Calculated properties

Fe₄Ni₁₅Ta (space group No. 123) by r2SCAN => calculated band gap with spin-orbit coupling 0.00 eV
Zr2TiGa2 (space group Immm) by r2SCAN => formation energy -0.6 eV per atom